{"formula": "fluorite ceria", "case": "Pt substitutional on Ce, using elemental reference phases for the atomic chemical potentials", "xc": "r2SCAN with HSE06 band edges", "remark": "not checked against measurements", "formation energy ΔE_f with the Fermi level at the center of the bandgap [eV]": 11.57, "favoured charge state with the Fermi energy at the middle of the band gap [e]": 0.00}
{"formula": "alpha-arsenic triselenide", "case": "Sr substitutional on As, occupying the 4e lattice site, which has 3 selenium nearest neighbours at 2.42 Å on average, with atoms exchanged with the pure elemental phases", "xc": "rev-vdW-DF2 with HSE06 band edges", "remark": "not checked against measurements", "formation energy ΔE_f with the Fermi level at the center of the bandgap [eV]": -2.90, "favoured charge state with the Fermi energy at the middle of the band gap [e]": -1}
{"formula": "Aurivillius-phase SrBi2Ta2O9", "sg": "Cmc21", "case": "interstitial Co, with the pure elements as reservoirs", "xc": "rev-vdW-DF2 with HSE06 band edges", "remark": "a lower state may be missing; not checked against measurements", "formation energy ΔE_f with the Fermi level at the center of the bandgap [eV]": 0.54, "favoured charge state with the Fermi energy at the middle of the band gap [e]": 3}
{"formula": "bixbyite dysprosium oxide", "case": "Ar at an interstitial site, using elemental reference phases for the atomic chemical potentials", "xc": "HSE06", "remark": "a lower state may be missing; the guest's 4f shell is frozen; not checked against measurements", "formation energy ΔE_f with the Fermi level at the center of the bandgap [eV]": 4.69, "favoured charge state with the Fermi energy at the middle of the band gap [e]": 0.00, "E_form at the VBM (q = 0) [eV]": 4.69, "E_form at the VBM (q = -1) [eV]": 9.93}
{"formula": "ordered Ga0.5Al0.5Sb", "sg": "P-4m2", "case": "Be substitutional on Al, ordered alloy, elemental reference states for all atomic chemical potentials", "xc": "rev-vdW-DF2 with HSE06 band edges", "remark": "not checked against measurements", "formation energy ΔE_f with the Fermi level at the center of the bandgap [eV]": 0.43, "favoured charge state with the Fermi energy at the middle of the band gap [e]": -1}
{"formula": "gamma-indium monoselenide", "case": "Pd at an interstitial site, using elemental reference phases for the atomic chemical potentials", "xc": "rev-vdW-DF2 with HSE06 band edges", "remark": "a lower state may be missing; not checked against measurements", "formation energy ΔE_f with the Fermi level at the center of the bandgap [eV]": 0.26, "favoured charge state with the Fermi energy at the middle of the band gap [e]": 0.00}
{"formula": "Al4Sb3As", "sg": "P-43m", "case": "Br on As's site, an ordered alloy, with the pure elements as reservoirs", "xc": "r2SCAN+rVV10 with HSE06 band edges", "remark": "not checked against measurements", "formation energy ΔE_f with the Fermi level at the center of the bandgap [eV]": 1.46, "favoured charge state with the Fermi energy at the middle of the band gap [e]": 2}
{"formula": "MgZnO2", "sg": "Pmc21", "case": "interstitial Pd, an ordered alloy, with the pure elements as reservoirs", "xc": "HSE06", "remark": "a lower state may be missing; a hybrid suits this metal reservoir poorly; not checked against measurements", "formation energy ΔE_f with the Fermi level at the center of the bandgap [eV]": 3.84, "favoured charge state with the Fermi energy at the middle of the band gap [e]": 1, "E_form at the VBM (q = +3) [eV]": 0.27, "E_form at the VBM (q = +2) [eV]": 0.59, "E_form at the VBM (q = +1) [eV]": 1.90, "E_form at the VBM (q = 0) [eV]": 4.08}
{"formula": "2H-MoTe2", "sg": "P63/mmc", "case": "Be on Mo's site, with the pure elements as reservoirs", "xc": "rev-vdW-DF2 with HSE06 band edges", "remark": "not converged with the cell's size; not checked against measurements", "formation energy ΔE_f with the Fermi level at the center of the bandgap [eV]": 2.75, "favoured charge state with the Fermi energy at the middle of the band gap [e]": 0.00}
{"formula": "ordered Ga0.875Al0.125As", "sg": "F-43m", "case": "Ru substitutional on Ga, ordered alloy, Wyckoff position 4a, coordinated by 4 As at an average distance of 2.46 Å, chemical potentials referenced to the elemental phases", "xc": "HSE06", "remark": "a hybrid suits this metal reservoir poorly; not checked against measurements", "formation energy ΔE_f with the Fermi level at the center of the bandgap [eV]": 2.11, "favoured charge state with the Fermi energy at the middle of the band gap [e]": 0.00, "E_form at the VBM (q = +1) [eV]": 1.43, "E_form at the VBM (q = 0) [eV]": 2.11, "E_form at the VBM (q = -1) [eV]": 3.47}
{"formula": "BiSbTe3", "sg": "P2/m", "case": "Ge on Sb's site, an ordered alloy, with the pure elements as reservoirs", "xc": "r2SCAN+rVV10 with HSE06 band edges", "remark": "an unsure finite-size correction; not checked against measurements", "formation energy ΔE_f with the Fermi level at the center of the bandgap [eV]": 0.18, "favoured charge state with the Fermi energy at the middle of the band gap [e]": -1}
{"formula": "1T-HfS2", "sg": "P-3m1", "case": "interstitial Ru, with the pure elements as reservoirs", "xc": "HSE06", "remark": "a lower state may be missing; a hybrid suits this metal reservoir poorly; not checked against measurements", "formation energy ΔE_f with the Fermi level at the center of the bandgap [eV]": -0.30, "favoured charge state with the Fermi energy at the middle of the band gap [e]": 2, "E_form at the VBM (q = +2) [eV]": -2.16, "E_form at the VBM (q = 0) [eV]": 1.08, "E_form at the VBM (q = -1) [eV]": 2.84}
{"formula": "zinc-blende gallium phosphide", "sg": "F-43m", "case": "Pd substitutional on Ga, using elemental reference phases for the atomic chemical potentials", "xc": "r2SCAN with HSE06 band edges", "remark": "not checked against measurements", "formation energy ΔE_f with the Fermi level at the center of the bandgap [eV]": 1.83, "favoured charge state with the Fermi energy at the middle of the band gap [e]": -1}
{"formula": "ordered GeSe0.75S0.25", "sg": "P-1", "case": "Br substitutional on S, ordered alloy, elemental reference states for all atomic chemical potentials", "xc": "r2SCAN+rVV10 with HSE06 band edges", "remark": "not checked against measurements", "formation energy ΔE_f with the Fermi level at the center of the bandgap [eV]": 0.54, "favoured charge state with the Fermi energy at the middle of the band gap [e]": 1}
{"formula": "InAl3As4", "sg": "P-43m", "case": "Hf on Al's site, an ordered alloy, with the pure elements as reservoirs", "xc": "r2SCAN with HSE06 band edges", "remark": "not checked against measurements", "formation energy ΔE_f with the Fermi level at the center of the bandgap [eV]": 0.73, "favoured charge state with the Fermi energy at the middle of the band gap [e]": 1}
{"formula": "wurtzite beryllium oxide", "sg": "P63mc", "case": "Gd substitutional on Be, using elemental reference phases for the atomic chemical potentials", "xc": "r2SCAN with HSE06 band edges", "remark": "the guest's 4f shell is frozen; not checked against measurements", "formation energy ΔE_f with the Fermi level at the center of the bandgap [eV]": 4.40, "favoured charge state with the Fermi energy at the middle of the band gap [e]": 1}
{"formula": "In3AlAs4", "sg": "P-43m", "case": "Cd on In's site, an ordered alloy, with the pure elements as reservoirs", "xc": "r2SCAN+rVV10 with HSE06 band edges", "remark": "not checked against measurements", "formation energy ΔE_f with the Fermi level at the center of the bandgap [eV]": 0.83, "favoured charge state with the Fermi energy at the middle of the band gap [e]": -1}
{"formula": "Al7 B1 N8", "sg": "Cm", "case": "Se substitutional on N, ordered alloy, substitution at a 2a site surrounded by 1 boron and 3 aluminum atoms on average 1.83 Å away, atoms exchanged with the pure elemental phases", "xc": "HSE06", "remark": "a lower state may be missing; not checked against measurements", "formation energy ΔE_f with the Fermi level at the center of the bandgap [eV]": 3.25, "favoured charge state with the Fermi energy at the middle of the band gap [e]": 1, "E_form at the VBM (q = +1) [eV]": 0.73}
{"formula": "indium antimonide-I", "case": "Co at an interstitial site, using elemental reference phases for the atomic chemical potentials", "xc": "r2SCAN+rVV10 with HSE06 band edges", "remark": "an unsure finite-size correction; a lower state may be missing; not checked against measurements", "formation energy ΔE_f with the Fermi level at the center of the bandgap [eV]": 1.67, "favoured charge state with the Fermi energy at the middle of the band gap [e]": 1}
{"formula": "MgZnSe2", "sg": "P-4m2", "case": "C on Zn's site, an ordered alloy, with the pure elements as reservoirs", "xc": "r2SCAN+rVV10 with HSE06 band edges", "remark": "not checked against measurements", "formation energy ΔE_f with the Fermi level at the center of the bandgap [eV]": 6.75, "favoured charge state with the Fermi energy at the middle of the band gap [e]": 0.00}
{"formula": "ordered AlSb0.5As0.5", "sg": "P-4m2", "case": "P substitutional on Sb, ordered alloy, elemental reference states for all atomic chemical potentials", "xc": "r2SCAN+rVV10 with HSE06 band edges", "remark": "not checked against measurements", "formation energy ΔE_f with the Fermi level at the center of the bandgap [eV]": -0.91, "favoured charge state with the Fermi energy at the middle of the band gap [e]": 0.00}
{"formula": "ordered inverse spinel zinc orthostannate", "sg": "P4122", "case": "Se substitutional on O, site 8d, coordination Zn ×3, Sn ×1, d_avg = 2.04 Å, μ_i = μ_i(pure element)", "xc": "r2SCAN with HSE06 band edges", "remark": "not checked against measurements", "formation energy ΔE_f with the Fermi level at the center of the bandgap [eV]": 3.75, "favoured charge state with the Fermi energy at the middle of the band gap [e]": 0.00}
{"formula": "corundum-type gallium oxide", "case": "Be substitutional on Ga, using elemental reference phases for the atomic chemical potentials", "xc": "rev-vdW-DF2 with HSE06 band edges", "remark": "not checked against measurements", "formation energy ΔE_f with the Fermi level at the center of the bandgap [eV]": 0.16, "favoured charge state with the Fermi energy at the middle of the band gap [e]": -1}
{"formula": "ordered Sc0.125Al0.875N", "sg": "Cm", "case": "Pb substitutional on Al, ordered alloy, Wyckoff position 2a, coordinated by 4 N at an average distance of 1.91 Å, chemical potentials referenced to the elemental phases", "xc": "rev-vdW-DF2 with HSE06 band edges", "remark": "not converged with the cell's size; not checked against measurements", "formation energy ΔE_f with the Fermi level at the center of the bandgap [eV]": 6.08, "favoured charge state with the Fermi energy at the middle of the band gap [e]": 1}
{"formula": "stibnite (antimony trisulfide)", "case": "Al at an interstitial site, using elemental reference phases for the atomic chemical potentials", "xc": "r2SCAN+rVV10 with HSE06 band edges", "remark": "a lower state may be missing; not checked against measurements", "formation energy ΔE_f with the Fermi level at the center of the bandgap [eV]": -1.41, "favoured charge state with the Fermi energy at the middle of the band gap [e]": 3}
{"formula": "ZnTe", "sg": "F-43m", "case": "Bi on Zn's site, with the pure elements as reservoirs", "xc": "HSE06", "remark": "not checked against measurements", "formation energy ΔE_f with the Fermi level at the center of the bandgap [eV]": 2.61, "favoured charge state with the Fermi energy at the middle of the band gap [e]": 1, "E_form at the VBM (q = +1) [eV]": 1.45, "E_form at the VBM (q = 0) [eV]": 2.96, "E_form at the VBM (q = -1) [eV]": 4.81}
{"formula": "ordered AlSb0.125As0.875", "sg": "F-43m", "case": "Bi substitutional on Sb, ordered alloy, elemental reference states for all atomic chemical potentials", "xc": "HSE06", "remark": "not checked against measurements", "formation energy ΔE_f with the Fermi level at the center of the bandgap [eV]": 0.74, "favoured charge state with the Fermi energy at the middle of the band gap [e]": 0.00, "E_form at the VBM (q = 0) [eV]": 0.74}
{"formula": "MgZn3Se4", "sg": "P-43m", "case": "Fe on Zn's site, an ordered alloy, with the pure elements as reservoirs", "xc": "HSE06", "remark": "a hybrid suits this metal reservoir poorly; not checked against measurements", "formation energy ΔE_f with the Fermi level at the center of the bandgap [eV]": 0.36, "favoured charge state with the Fermi energy at the middle of the band gap [e]": 0.00, "E_form at the VBM (q = +1) [eV]": -0.07, "E_form at the VBM (q = 0) [eV]": 0.36}
{"formula": "silicon carbodiimide nitride", "sg": "Aea2", "case": "In substitutional on C, using elemental reference phases for the atomic chemical potentials", "xc": "r2SCAN with HSE06 band edges", "remark": "not converged with the cell's size; not checked against measurements", "formation energy ΔE_f with the Fermi level at the center of the bandgap [eV]": 3.95, "favoured charge state with the Fermi energy at the middle of the band gap [e]": -1}
{"formula": "InAlP2", "sg": "P-4m2", "case": "O on P's site, with the pure elements as reservoirs", "xc": "r2SCAN with HSE06 band edges", "remark": "not checked against measurements", "formation energy ΔE_f with the Fermi level at the center of the bandgap [eV]": -1.53, "favoured charge state with the Fermi energy at the middle of the band gap [e]": -1}
{"formula": "t-tellurium", "case": "Bi at a substitutional site, using elemental reference phases for the atomic chemical potentials", "xc": "r2SCAN+rVV10 with HSE06 band edges", "remark": "an unsure finite-size correction; not checked against measurements", "formation energy ΔE_f with the Fermi level at the center of the bandgap [eV]": -0.01, "favoured charge state with the Fermi energy at the middle of the band gap [e]": -1}
{"formula": "zinc-blende indium phosphide", "case": "Ce substitutional on In, using elemental reference phases for the atomic chemical potentials", "xc": "rev-vdW-DF2 with HSE06 band edges", "remark": "not checked against measurements", "formation energy ΔE_f with the Fermi level at the center of the bandgap [eV]": -0.26, "favoured charge state with the Fermi energy at the middle of the band gap [e]": 0.00}